Calculated properties

PBEsol run on Cu2Se4SiZn (Pmn21), Ni_{Si}, 1/4 substitution (remark: doubtful: the moment doesn't fit the electron count, so bands are partly filled on this k-mesh) finished: total spin moment per cell = 1.716 μ_B, max. atomic spin moment ms = 0.835 μ_B
r2SCAN run on Li2NbO6Ta (Pmm2), F_{O} (next to 1 Nb), 1/18 substitution (remark: doubtful) finished: total spin moment per cell = 0.111 μ_B, max. atomic spin moment ms = 0.032 μ_B
r2SCAN run on Sr2YAsO6 (R-3), Si substituting for As, 1 in 4 finished: total spin moment per cell = 1 μ_B, max. atomic spin moment ms = 0.118 μ_B
AM05 run on Al3InP3Sb (R3m), neutral V_{Al} (next to 1 P and 3 Sb), 32-atom simulation cell (remark: doubtful) finished: total spin moment per cell = 1.074 μ_B
PBEsol run on monoclinic Gd2O3, Ca_{Gd} (site 2 of 3), 1/12 substitution finished: total spin moment per cell = 76 μ_B, max. atomic spin moment ms = 6.772 μ_B
PBEsol run on CdO4Zn3 (Pmn21), Cu_{Cd}, 1/4 substitution finished: total spin moment per cell = 1.016 μ_B, max. atomic spin moment ms = 0.552 μ_B
MS0 run on BiSeO (I4/mmm), As substituting for Se, 1 in 10 finished: total spin moment per cell = 1 μ_B, max. atomic spin moment ms = 0.194 μ_B
AM05 run on Be2F8NaRb3 (P-3m1), Li_{Be}, 25% Li doping finished: total spin moment per cell = 1 μ_B, max. atomic spin moment ms = 0.217 μ_B
r2SCAN run on rhombohedral LaAlO3 (R-3c), Re substituting for Al, 1 in 8 finished: total spin moment per cell = 2 μ_B, max. atomic spin moment ms = 1.132 μ_B
LDA run on MgMo3S4 (P-1), Sc_{Mg}, 1/4 substitution (remark: doubtful: the moment doesn't fit the electron count, so bands are partly filled on this k-mesh) finished: total spin moment per cell = 0.779 μ_B, max. atomic spin moment ms = 0.298 μ_B
TASK run on MgNb2S4 (Pnnm), neutral Nb_{Mg}, 28-atom simulation cell (remark: doubtful: a missing or small moment may come from starting with too little spin, or none) finished: total spin moment per cell = 1 μ_B, max. atomic spin moment ms = 0.766 μ_B
HLE17 run on BrCdCl2Cs (P4/mmm), neutral V_{Cs}, 40-atom simulation cell (remark: doubtful) finished: total spin moment per cell = 1.063 μ_B